1. free-standing ZrO₂ slab (parent phase: tetragonal P42/nmc, orientation: (001), cation layers: 4), bare slab, Miller indices for a 3.6 × 3.6 × 5.2 Å cell: one-shot HSE06 on r²SCAN+rVV10 orbitals and geometries (remark: this method missed its lab check; the k-mesh can miss a band edge) IE from the bulk valence band edge (two-face mean) 8.71 eV
2. O vacancy in a stack of monoclinic HfO₂(001) sandwiched between TiN(111) electrodes, 0.9 Å from the outermost electrode layer at interface 2, site with 1 Hf + 3 Ti nearest neighbours, areal density 6.3×10¹³ cm⁻²: DFT-HSE06 (remark: one site in one model; only its sign was checked against measurements) shift in electron barrier height (positive if the EWF increases) 0.02 eV
3. the reaction Ti(CH3CH(CH2)CH3)CpCl2* + H* → TiCpCl2* + CH3CH(CH3)CH3* on Al-terminated γ-TiAl(110): harmonic transition-state theory on rev-vdW-DF2 (remark: this method missed its lab check on barriers; the barrier may be far too high, as the path may not begin at the reactant's lowest pose) base-10 logarithm of the per-site forward rate constant in s⁻¹ at 200 °C and unit coverages -1.6, base-10 logarithm of the per-site forward rate constant in s⁻¹ at 300 °C and unit coverages 1.1, base-10 logarithm of the per-site forward rate constant in s⁻¹ at 400 °C and unit coverages 2.9, base-10 logarithm of the per-site reverse rate constant in s⁻¹ at 300 °C and unit coverages -7.0
4. gaseous LaBr3, name: lanthanum tribromide: PBE0-D3(BJ)//ωB97X-D3(BJ) (remark: not checked against measurements) adiabatic IP 9.31 eV, vertical first electron affinity 1.54 eV, electron affinity E(optimized neutral) − E(optimized anion) 1.65 eV, VDE (anion) 1.75 eV
5. 3C-silicon carbide, Ba_Si: DFT-r2SCAN nearest-neighbour Ba–C distance, charge state +2 2.39 Å, distance of the Ba atom from the lattice site, charge +2 0.01 Å, nearest-neighbour Ba–C distance, charge state +1 2.37 Å, distance of the Ba atom from the lattice site, charge +1 0.16 Å, nearest-neighbour Ba–C distance, charge state 0 2.36 Å, distance of the Ba atom from the lattice site, charge 0 0.16 Å
6. TiIr [P4/mmm], r2SCAN structure: DFT-PBEsol (remark: the lattice has imaginary phonons at 295 K in one or more functionals) v_F (Fermi-surface average) 5.05 ×10⁵ m/s
7. In-Ga-Zn oxide (amorphous, 2:1:2 metal atomic ratio), In atom (with a share of the trapped electrons; neighbours O at 2.15, 2.19, 2.32, 2.44 and 2.61 Å; nearest metal In at 2.83 Å; 2.63 Å from the defect) at interstitial H (charge -1; as a hydroxyl; nearest metals Ga at 2.3 Å, In at 2.4 Å, In at 2.6 Å, Zn at 2.7 Å and In at 2.9 Å): DFT-r2SCAN (remark: such values missed their lab check, which had only other elements; a learned potential made the glass; metals trap two of the electrons, and in HSE06 such forms are almost never as stable as charge +1) ¹¹⁵In nuclear quadrupole coupling constant (C_Q) -381 MHz, asymmetry parameter η of the electric field gradient tensor 0.56
8. wurtzite AlN [P63mc], interstitial Na, charge +1, no free-carrier scattering, 1e20 defects/cm³: r²SCAN + T-matrix and Boltzmann transport (remark: this method missed its lab check on dopants that give free carriers; the defect's scattering is probably a little low) average defect scattering rate of 2 THz phonons from the force-constant difference alone 0.14 ns⁻¹, average defect scattering rate of 3 THz phonons from the force-constant difference alone 0.72 ns⁻¹, average defect scattering rate of 4 THz phonons from the force-constant difference alone 2.3 ns⁻¹, average defect scattering rate of 6 THz phonons from the force-constant difference alone 19 ns⁻¹, average defect scattering rate of 8 THz phonons from the force-constant difference alone 93 ns⁻¹, average defect scattering rate of 12 THz phonons from the force-constant difference alone 130 ns⁻¹
9. gaseous IrO2F, name: fluorodioxoiridium: ωB97X-D3(BJ) Ir–O interatomic distance (central atom to ligand) 1.667 Å, distance between the iridium and fluorine atoms 1.872 Å, F–Ir–O interatomic angle 113 °, θ(O–Ir–O) 133 °
10. InGaZnO₄ in a low-density amorphous state at 4.75 g/cm³, 24 Zn atoms, no defects, quench #5: DFT-r2SCAN (remark: not checked against measurements; a learned potential made the glass) mean initial-state 1s binding energy of the 23 Zn atoms bound to 4 O minus that of all Zn atoms -0.02 eV
11. NH₃ adsorbate on NiSi₂(111), Si-terminated: optB88-vdW//rev-vdW-DF2 (remark: the same calculation in rev-vdW-DF2 missed its lab check) chemisorption or physisorption energy (negative if bound) -0.75 eV
12. m-HfO₂(1̄11) surface with mixed hydroxylation, 2.3 bridging and 2.3 terminal OH per nm², reaction O-H* + SiPh(OMe)3 → O-SiPh(OMe)2* + MeOH (first ligand exchange), cell cross-section 1.31 nm² parallel to the surface: r²SCAN+rVV10 (remark: the saddle covers only a later part of the step) Bader atomic charge Q(H) of the reacting atom in the transition-state structure 0.63 e, Bader atomic charge Q(Si) of the reacting atom in the transition-state structure 3.23 e
13. F⁻ + HfF(OH)₂ dissociation channel of isolated HfF₂(OH)₂⁻: ωB97M-V//ωB97X-D3(BJ) (remark: not checked against measurements; the ion is at best metastable; a dipole-bound anion wouldn't show in this basis) dissociation energy at 0 K 3.32 eV
14. cubic aluminum antimonide, C_Al: DFT-HSE06 nearest-neighbour C–Sb distance, charge state +1 2.32 Å, distance of the C atom from the lattice site, charge +1 0.03 Å
15. the intermediate in the aqueous cleavage of the Si-Cl bond of Si(SiH3)3-Cl (a cluster model of silicon after a halogen's etch) by F⁻, 6 further explicit waters, etchant at 1 mol/L, associative path; at this point: adduct: ωB97M-V/SMD//B3LYP-D4 Wiberg index of the scissile Si–Cl bond to the leaving group 0.31, IAO charge on the central Si atom 0.42 e, IAO charge on the leaving Cl -0.67 e, Wiberg bond order (WBO) of the new silicon–fluorine bond 0.41
16. wurtzite zinc oxide [P6₃mc], Liᵢ, lowest-energy structure taken separately for each charge: DD-r²SCAN (remark: not checked against measurements) P_min (q = +1, E_F at VBM), lowest principal value of the elastic dipole tensor P_ij (P > 0 for expansion) 4.8 eV, elastic dipole tensor, middle principal component, q = +1, E_F at VBM, positive if the defect expands the lattice 6.1 eV, largest principal value of the elastic dipole tensor in charge state +1 with the Fermi level at the VBM (positive for lattice expansion) 6.1 eV